DFT results

When a rearranged form of bare monoclinic HfO2(001), after adsorbing 8.5 HBr per nm² (1.05 nm² cell) is calculated with r2SCAN+rVV10 (remark: a rebuilt layer, which a real surface needn't reach), the number of broken back bonds in the cell is 4.
We ran r2SCAN+rVV10 on bare buckled-dimer Si(100), p(2×2) cell, following HF adsorption to 1.7 × 10¹⁴ molecules cm⁻² (1.18 nm² surface cell) and found that its number of broken back bonds in the cell is 0.0.